{"formula": "In₂GeSiO₇", "sg": "Cm, #8", "case": "neutral germanium vacancy, 44 atoms per supercell", "xc": "r²SCAN", "total spin magnetic moment of the cell [μ_B]": 4, "highest spin magnetic moment among all atomic sites [μ_B]": 0.958}
{"formula": "La₅Rh₂Ge", "sg": "Fmmm, #69", "case": "arsenic on the germanium site, 1 out of 4", "xc": "GGA-PBEsol", "DOS near E_F (about ±0.4 eV) [states/eV per atom]": 0.905}
{"formula": "BaAuSn", "sg": "P63/mmc", "case": "Pb substituting for Sn, 1 in 8", "xc": "r²SCAN", "DOS near E_F (about ±0.4 eV) [states/eV per atom]": 0.789}
{"formula": "NbVMo₂B₄", "sg": "Amm2, #38", "case": "gallium on the boron site (site 1 of 3), 1 out of 12", "xc": "r²SCAN", "cell parameter a [Å]": 6.249, "lattice parameter b [Å]": 3.206, "lattice parameter c [Å]": 8.527, "⟨d_NN⟩ (dopant site, 2-fold coordination) [Å]": 2.115, "relative variation of the volume per atom [%]": 4.072}
{"formula": "WP2", "sg": "C2/m", "case": "Br substituting for P (6-fold site), 1 in 24", "xc": "HISS", "DOS near E_F (about ±0.4 eV) [states/eV per atom]": 0.199}
{"formula": "Pb₄Sn₃S₆Se", "sg": "Cm, #8", "case": "cadmium on the lead site (site 1 of 4), 1 out of 12", "xc": "r²SCAN", "cell parameter a [Å]": 13.94, "lattice parameter b [Å]": 4.181, "lattice parameter c [Å]": 12.82, "⟨d_NN⟩ (dopant site, 6-fold coordination) [Å]": 2.836, "relative variation of the volume per atom [%]": -0.784}
{"formula": "Ta₃WMn₂", "sg": "P4/mmm, #123", "case": "(101) face, film thickness 11.7 Å", "xc": "r2SCAN+rVV10", "work function [eV]": 4.14}
{"formula": "Hf₅AlSn₂", "sg": "C2/c, #15", "case": "neutral hafnium vacancy (6-fold site), 32-atom supercell, elemental reference states", "xc": "r2SCAN+SOC", "remark": "doubtful: it includes the strain energy of another functional's geometry", "ΔE_f [eV]": 2.08}
{"formula": "SnPbGe₁₀S₂Se₁₀", "sg": "Cm, #8", "xc": "vdW-DF-cx", "remark": "doubtful: it includes the strain energy of another functional's geometry", "mixing enthalpy with respect to Pm SnGe₅SSe₅ and Pm PbGe₅SSe₅ [meV/atom]": 0.734}
{"formula": "Sc₅CuS₈", "sg": "F4̄3m, #216", "case": "neutral antisite copper on the sulfur sublattice (next to 4 Sc), 28 atoms per supercell", "xc": "r²SCAN", "average outward relaxation of the first-neighbor shell around the defect [Å]": 0.145, "largest displacement magnitude among host-lattice atoms [Å]": 0.184}
{"formula": "Sr2MgBi2", "sg": "Cmc21", "case": "(110) surface, 4.7 Å film", "xc": "GGA-PBEsol", "ionization energy [eV]": 3.78}
{"formula": "LaY₅Bi₆", "sg": "C2/m, #12", "xc": "r2SCAN+D3(BJ)-ATM", "DOS near E_F (about ±0.4 eV) [states/eV per atom]": 0.119}
{"formula": "ordered W₀.₅Mo₀.₅STe", "sg": "P2₁/m, #11", "xc": "HISS", "DOS near E_F (about ±0.4 eV) [states/eV per atom]": 0.175}
{"formula": "K2PdF4", "sg": "C2/m", "case": "(110) surface, 10.0 Å film", "xc": "r²SCAN", "CBM depth below vacuum [eV]": 2.48}
{"formula": "MoVS2Se2", "sg": "P-6m2", "xc": "r2SCAN-L", "DOS near E_F (about ±0.4 eV) [states/eV per atom]": 0.337, "near-E_F spin polarization [%]": -32.17, "highest spin magnetic moment among all atomic sites [μ_B]": 0.931}
{"formula": "Sr₄Cu₃Ga", "sg": "Pmm2, #25", "case": "platinum on the copper site (site 2 of 3), 1 out of 12", "xc": "r²SCAN", "substitution energy E_sub [eV]": -2.05}